DFT results

| crystal | space group | case | observed | theory | remark | result |
|---|---|---|---|---|---|---|
| monoclinic Ta2ZrMgO8 | Cm | biaxially strained by +2% in the (001) plane | - | PET-OMAD-S+D3(BJ) (machine-learned potential) | - | cell volume per atom 12.6 Å³ per atom |
| monoclinic ordered GaP0.25Sb0.75 | Cm | - | - | PBEsol | - | calculated E_gap 0.00 eV |
| triclinic Ge2Sb2Te5 | P1 | P1 ordered phase, 56% dissimilar pairs | Ge2Sb2Te5 (layered tetradymite-like, P-3m1): formation enthalpy -96.16 kJ/mol, or -0.1107 eV/atom (298 K, silver-saturated, extrapolated from 455-505 K, EMF of galvanic cells) | PW91 | doubtful: it includes the strain energy of another functional's geometry | E_form -0.08 eV per atom |
| 2H-YCuO2 | P63/mmc | at 12 GPa | - | LDA | - | conduction-band effective mass 0.69 m0 |